First-principles data

Calculations on the (100) surface of ZrAgRbTe2S in P2_1/m with r²SCAN yield a surface energy per unit area of 0.31 J/m^2.